DFT results

crystal & space group & theory & result \\
\hline
PdNbP2 & #62 & r2SCAN & interband ε2 (3 eV) 16; interband ε2 (5 eV) 13 \\
Y4GePTe2 & P2/m & r²SCAN+rVV10 & interband ε2 (0.5 eV) 2.2; interband ε2 (0.75 eV) 0.58; interband ε2 (1 eV) 0.84; interband ε2 (1.25 eV) 2.5; interband ε2 (1.5 eV) 6.3; interband ε2 (2 eV) 8.9 \\
Al2Ba3Ge2 & #71 & r2SCAN & interband ε2 (0.5 eV) 5.8; interband ε2 (0.75 eV) 7.0; interband ε2 (1 eV) 11; interband ε2 (1.25 eV) 10; interband ε2 (1.5 eV) 12; interband ε2 (2 eV) 14 \\
AlPdRhMg & #216 & r2SCAN & interband ε2 (3 eV) 9.2; interband ε2 (5 eV) 6.9 \\
ZnPd2IrSc4 & #166 & r2SCAN & interband ε2 (3 eV) 6.7; interband ε2 (5 eV) 11 \\
Ba2SbTe5 & #107 & r²SCAN+rVV10 & interband ε2 (0.5 eV) 24; interband ε2 (0.75 eV) 16; interband ε2 (1 eV) 12; interband ε2 (1.25 eV) 7.8; interband ε2 (1.5 eV) 7.0; interband ε2 (2 eV) 5.5 \\
NiTmGe3 & #65 & r2SCAN & interband ε2 (0.5 eV) 31; interband ε2 (0.75 eV) 27; interband ε2 (1 eV) 22; interband ε2 (1.25 eV) 26; interband ε2 (1.5 eV) 25; interband ε2 (2 eV) 21 \\
Zn3Ni2Zr3 & #189 & r2SCAN & interband ε2 (0.5 eV) 67; interband ε2 (0.75 eV) 33; interband ε2 (1 eV) 28; interband ε2 (1.25 eV) 29; interband ε2 (1.5 eV) 36; interband ε2 (2 eV) 22 \\
Ti2Ta4W3 & P-3m1 & r2SCAN & interband ε2 (3 eV) 17; interband ε2 (5 eV) 18 \\
Zn2Pd4MgY & #166 & r2SCAN & interband ε2 (3 eV) 8.3; interband ε2 (5 eV) 5.2 \\
Zn6NiZr2 & #164 & r2SCAN & interband ε2 (3 eV) 9.7; interband ε2 (5 eV) 9.5 \\
Ti5N2 & #15 & r2SCAN & interband ε2 (0.5 eV) 64; interband ε2 (0.75 eV) 52; interband ε2 (1 eV) 39; interband ε2 (1.25 eV) 30; interband ε2 (1.5 eV) 22; interband ε2 (2 eV) 18 \\